Calculated properties

[BEEF-vdW on rescaled rev-vdW-DF2 geometries] subsurface interstitial F under the Al/Sc-terminated Al3Sc(111) surface, the most weakly bound atom of an adsorbed layer of 10.3 F atoms/nm² (9 per cell), with the others left on the surface, most stable site 2.15 to 4.3 Å deep (remark: the same calculation in rev-vdW-DF2 missed its lab check on pure metals; reference state: metastable, as a structure with a displaced host atom lies lower): energy relative to F on the surface = 2.24 eV
[rev-vdW-DF2] subsurface interstitial F under the Ni/Si-terminated NiSi(111) surface, axes b < a < c, the most weakly bound atom of an adsorbed layer of 5.2 F atoms/nm² (4 per cell), with the others left on the surface, most stable site up to 2.15 Å deep (remark: this method missed its lab check on pure metals; metastable, as a structure with another adatom moved lies lower): energy relative to F on the surface = 3.94 eV
[BEEF-vdW on rescaled rev-vdW-DF2 geometries] subsurface interstitial F under the Al/Ir-terminated IrAl(110) surface, 2.0 F atoms/nm², most stable site 2.15 to 4.3 Å deep (remark: the same calculation in rev-vdW-DF2 missed its lab check on pure metals; reference state: has an imaginary mode, so a lower structure may lie near): energy relative to F on the surface = 5.52 eV
[r²SCAN+rVV10 on rescaled rev-vdW-DF2 geometries] fluorine interstitial in the subsurface region of Cu(111), 5 F* per cell, areal density 9.9 nm⁻², weakest-binding one moved to its minimum-energy site 2.15–4.3 Å under the surface, other F* staying adsorbed (remark: the same calculation in rev-vdW-DF2 missed its lab check on pure metals; a host atom moved far off its site; metastable, as a structure with a displaced host atom lies lower): energy relative to F on the surface = 2.44 eV
[rev-vdW-DF2] subsurface F_i beneath Al/Ni-terminated NiAl(110), F coverage of 1.4 atoms/nm², most favorable site at most 2.15 Å beneath the surface (remark: this method missed its lab check on pure metals; reference state: has an imaginary mode, so a lower structure may lie near): energy relative to F on the surface = 3.20 eV
[BEEF-vdW on rescaled rev-vdW-DF2 geometries] subsurface interstitial F under the Ir(111) surface, the most weakly bound atom of an adsorbed layer of 5.2 F atoms/nm² (3 per cell), with the others left on the surface, most stable site 2.15 to 4.3 Å deep (remark: the same calculation in rev-vdW-DF2 missed its lab check on pure metals; metastable, as a structure with a displaced host atom lies over 1 eV lower; reference state: metastable, as a structure with another adatom moved lies lower): energy relative to F on the surface = 6.40 eV
[RPBE on rescaled rev-vdW-DF2 geometries] interstitial F in the subsurface of Al-terminated θ-CuAl2(001), 4 F* per cell, areal density 5.5 nm⁻², weakest-binding one moved to its minimum-energy site 2.15–5 Å under the surface, other F* staying adsorbed (remark: the same calculation in rev-vdW-DF2 missed its lab check on pure metals): energy relative to F on the surface = 1.68 eV
[BEEF-vdW on rescaled rev-vdW-DF2 geometries] fluorine interstitial in the subsurface region of Ru(0001), 6 F* per cell, areal density 10.5 nm⁻², weakest-binding one moved to its minimum-energy site 2.15–4.3 Å under the surface, other F* staying adsorbed (remark: the same calculation in rev-vdW-DF2 missed its lab check on pure metals): energy relative to F on the surface = 5.66 eV
[RPBE on rescaled rev-vdW-DF2 geometries] fluorine interstitial in the subsurface region of Mo(110), 3 F* per cell, areal density 5.3 nm⁻², weakest-binding one moved to its minimum-energy site 2.15–4.3 Å under the surface, other F* staying adsorbed (remark: the same calculation in rev-vdW-DF2 missed its lab check on pure metals): energy relative to F on the surface = 5.27 eV
[RPBE on rescaled rev-vdW-DF2 geometries] F absorbed interstitially just under the Si-terminated (111) surface of TiSi2 (C54), axes a < b < c, the most weakly bound atom of an adsorbed layer of 4.4 F atoms/nm² (3 per cell), with the others left on the surface, most stable site up to 2.15 Å deep (remark: the same calculation in rev-vdW-DF2 missed its lab check on pure metals; the clean surface is partly reconstructed; reference state: metastable, as a structure with another adatom moved lies lower): energy relative to F on the surface = 3.18 eV